Computed values

rhombohedral InScN2 [R-3m, No. 166] / PBE / enthalpy of formation -0.78 eV/atom
orthorhombic NbZrSiGe [Pmmm, No. 47] / BLYP (remark: doubtful: it includes the strain energy of another functional's geometry) / enthalpy of formation -0.15 eV/atom
cubic BiCoTi [F-43m, No. 216] / PBEsol / enthalpy of formation -0.38 eV/atom
delta-V2O5 [C2/c] / r2SCAN (remark: doubtful: it includes the strain energy of another functional's geometry) / enthalpy of formation -2.46 eV/atom; vs measured: V2O5 (Pmmn): formation enthalpy = -380.6 kcal/mol (298 K)
orthorhombic B2NP [Cmm2, No. 35] / r2SCAN+D3(BJ) / enthalpy of formation -0.32 eV/atom
tetragonal Cr2W2Ta [I4/mmm, No. 139] / LDA / enthalpy of formation 0.08 eV/atom
trigonal Pb2Ge5Si5 [P3m1, No. 156] / PBEsol / enthalpy of formation 0.19 eV/atom
tetragonal Ni2GeSi [P4/mmm, No. 123] / r2SCAN (remark: doubtful: it includes the strain energy of another functional's geometry) / enthalpy of formation -0.13 eV/atom
monoclinic Al6N5Sb [Cm, No. 8] / revTPSS (remark: doubtful: it includes the strain energy of another functional's geometry) / enthalpy of formation -0.94 eV/atom
rhombohedral MgAs2TiS6 [R3, No. 146] / PBEsol / enthalpy of formation -0.70 eV/atom
orthorhombic CuMgPI [Pmm2, No. 25] / PBEsol / enthalpy of formation -0.28 eV/atom
monoclinic In3BP2As2 [Cm, No. 8] / PBE / enthalpy of formation -0.01 eV/atom
triclinic ZrHfGeSiO8 [P-1, No. 2] / PBE (remark: doubtful: it includes the strain energy of another functional's geometry) / enthalpy of formation -2.65 eV/atom
Fe2Co3Ni3 [P-4m2] / LDA / enthalpy of formation -0.03 eV/atom
trigonal V2ScYO6 [P-3m1, No. 164], ferromagnetic configuration / PBE / enthalpy of formation -2.86 eV/atom
hexagonal MoTiN2 [P-6m2, No. 187] / SCAN / enthalpy of formation -1.14 eV/atom